First-principles data

r2SCAN with HSE06's shift gives Hf0.68Ba0.32O0.74N0.63 glass (remark: a learned potential made the glass) a calculated Tauc gap energy ET of 3.10 eV and an index of refraction (n) for 633 nm light of 2.264.